DFT results

Formula; Functional; Nearest-neighbour Hf_ads–Si_surf distance [Å]; Shortest Hf-Hf bond length at the adsorbate/surface interface [Å]; Nearest-neighbour F_ads–Hf_surf distance [Å]; max. Hf-F bond length (adsorbate) [Å]
HfF4 adsorbed on the Si-terminated HfSi(210) surface (b < c < a); rev-vdW-DF2; 2.66; 3.23; 2.13; 2.09